Computed values

When Sb on N's site in ZrN (space group Fm-3m) is calculated with PBEsol on r2SCAN geometries (remark: not checked against measurements), the Sb impurity formation energy, referenced to bulk Sb and N2 is 9.45 eV.
When B at a vacancy trap on the Al sublattice of cubic Mo3Al (space group Pm-3n, No. 223) (B coordination: 12 Mo, incl. E_f(V_Al) vs. elemental Al, B source: B2H6, H2 released) is calculated with PBEsol on rescaled r2SCAN geometries (remark: not checked against measurements), the dissolution energy neglecting zero-point vibrations is 1.74 eV and the dissolution energy with r2SCAN zero-point correction is 1.34 eV.
We ran RPBE on r2SCAN geometries on Pt at the Al position in cubic RhAl (space group Pm-3m, No. 221) (remark: not checked against measurements) and found that its Pt impurity formation energy, referenced to bulk Pt and bulk Al is 2.03 eV.
When Ni on Al's site in V2AlC (space group P63/mmc) is calculated with RPBE on r2SCAN geometries (remark: not checked against measurements), the Ni impurity formation energy, referenced to bulk Ni and bulk Al is 0.65 eV.
We ran RPBE on r2SCAN geometries on an Al interstitial in orthorhombic Ni2Si (space group Pnma, No. 62) (remark: not checked against measurements; it pushes an atom of Si off its site) and found that its E_sol(Al) vs. bulk Al is 2.72 eV.
When C trapped at a vacancy of N in Ti2AlN (space group P63/mmc) (C next to 6 Ti, including the vacancy's formation, C taken from diamond, removed N referred to the pure element) is calculated with PBEsol on rescaled r2SCAN geometries (remark: not checked against measurements), the dissolution energy neglecting zero-point vibrations is 1.96 eV.
We ran r2SCAN on a Ta interstitial in cubic TiC (space group Fm-3m, No. 225) (remark: not checked against measurements; it pushes an atom of Ti off its site) and found that its E_sol(Ta) vs. bulk Ta is 7.45 eV.
We ran optB86b-vdW on r2SCAN geometries on Pd on Si's site in TiSi (space group Pnma) (remark: not checked against measurements) and found that its Pd impurity formation energy, referenced to bulk Pd and bulk Si is 1.15 eV.